First-principles data

Cs₂UO₄ (caesium uranate) (space group I4/mmm, no. 139), (100) facet, 8.7 Å film | HSE | valence band maximum below the vacuum level: 4.37 eV
(100)-oriented In₂CuAgSe₄ surface (space group I4̄2m, no. 121), 11.8 Å film | GGA-PBEsol | valence band maximum below the vacuum level: 5.52 eV
BiSeBr (bismuth selenide bromide), atomically thin sheet | rev-vdW-DF2 (remark: doubtful) | valence band maximum below the vacuum level: 6.36 eV
TlF3 (space group Pnma), (100) surface, 8.8 Å film | GGA-PBEsol | valence band maximum below the vacuum level: 8.34 eV
HgCdAsBr (space group Pmma, no. 51), atomically thin sheet, 2 layers | HISS+SOC | valence band maximum below the vacuum level: 6.27 eV
Fr₂Se, thin (110)-oriented layer, about 15 Å thick | r²SCAN | valence band maximum below the vacuum level: 3.10 eV
(100)-oriented MnInF₃ surface (space group Ama2, no. 40), 8.1 Å film | HSE (remark: not the ground state) | valence band maximum below the vacuum level: 5.83 eV
(010)-oriented YLuO₄ surface (space group Cm, no. 8), 9.1 Å film | r²SCAN+D3(BJ)-ATM | valence band maximum below the vacuum level: 4.27 eV
Ge₂PtS₂Te₂, atomically thin sheet | SG4 | valence band maximum below the vacuum level: 5.72 eV
CaMgO₂ (calcium magnesium dioxide), thin (010)-oriented layer, about 9 Å thick, with Cu for the outermost Mg | GGA-PBEsol | valence band maximum below the vacuum level: 4.04 eV
(010)-oriented Tl₅F₃Br₂ surface (space group C2/m, no. 12), 6.4 Å film | r²SCAN | valence band maximum below the vacuum level: 5.53 eV
(010)-oriented Na₃Rb₂Br₅ surface (space group C2/m, no. 12), 6.7 Å film | BEEF-vdW | valence band maximum below the vacuum level: 5.66 eV
(100)-oriented Ag₂B₂SSe₃ surface (space group C2, no. 5), 13.5 Å film | r²SCAN | valence band maximum below the vacuum level: 5.89 eV
(101)-oriented NbTa₂O₆ surface (space group P4₂/mnm, no. 136), 8.6 Å film | HSE | valence band maximum below the vacuum level: 5.16 eV
(100)-oriented BiAu₅S₄ surface (space group P1̄, no. 2), 12.1 Å film | r²SCAN | valence band maximum below the vacuum level: 5.32 eV
(112̄0)-oriented AlIn₄As₃Sb₂ surface (space group R3m, no. 160), 6.5 Å film | HSE | valence band maximum below the vacuum level: 5.23 eV